DFT results

compound	space group	case	theory	result
Pt3NiGe2Si2	No. 6	+4.5% [010]/[100] shear strain	GGA-PBEsol	nearest-neighbor distance averaged over all atoms 2.402 Å; min. Ge–1NN distance 2.421 Å; largest Ge–ligand distance in the first coordination shell 2.850 Å
indium gallium sulfide InGaS2	No. 187	biaxially strained by +2% in the (0001) plane, cell otherwise fixed	PBE+D3(BJ)	nearest-neighbor distance averaged over all atoms 2.466 Å; min. In–1NN distance 2.517 Å; largest In–ligand distance in the first coordination shell 2.790 Å
Cu3Te2	P4mm	+4.5% biaxial strain in the (001) plane, other dimensions held	GGA-PBEsol	nearest-neighbor distance averaged over all atoms 2.642 Å; min. Cu–1NN distance 2.627 Å; largest Cu–ligand distance in the first coordination shell 2.953 Å
tin silicide SnSi3	No. 51	lattice fixed to that of GeSi3	GGA-PBE	nearest-neighbor distance averaged over all atoms 2.353 Å; ⟨d⟩ from the Sn site to its 4 NNs 2.583 Å
HfGeO4 (hafnium germanate)	No. 119	lattice fixed to that of HfTiO4	GGA-PBE	nearest-neighbor distance averaged over all atoms 1.963 Å; ⟨d⟩ from the Ge site to its 6 NNs 1.967 Å
zirconium chromium nitride ZrCrN2	No. 164	lattice fixed to that of ZrMoN2	GGA-PBEsol	nearest-neighbor distance averaged over all atoms 2.171 Å; ⟨d⟩ from the Cr site to its 6 NNs 2.105 Å
iron lead silicide Fe4PbSi3	No. 146	lattice fixed to that of Fe4GeSi3	DFT-LDA	nearest-neighbor distance averaged over all atoms 2.236 Å; ⟨d⟩ from the Pb site to its 13 NNs 2.587 Å
Se	P3121	+3% biaxial strain in the (0001) plane, other dimensions held	PBE+D3(BJ)	nearest-neighbor distance averaged over all atoms 2.430 Å; min. Se–1NN distance 2.430 Å; largest Se–ligand distance in the first coordination shell 2.430 Å